Simulation summary

Compound, Case, Functional, Remark, Result
rutile TiO2, "(100) film clamped to the lattice of RhO2, space group Pnn2, the ideal rutile cell's axes", r²SCAN+rVV10, not checked against measurements, length of lattice vector a 4.565 Å; lattice parameter b 4.472 Å; lattice parameter c 3.085 Å; V/f.u. 31.49 Å^3
"Si-substituted Pca2₁ Hf0.5Zr0.5O2, 9.38% of cation sites", "zero pressure, one Zr15Hf14Si3O64 SQS", r²SCAN+rVV10, not checked against measurements, unit-cell dimension a 5.276 Å; lattice constant b 4.985 Å; lattice constant c 5.054 Å